Computed values

YInCl2 (space group R3m) was studied in PBE+D3(BJ), where its atomic volume equals 25.7 Å³/atom. Within LDA, an atomically thin sheet of hexagonal graphite (carbon) (2 ML) is found to have a cleavage energy of 0.14 J/m².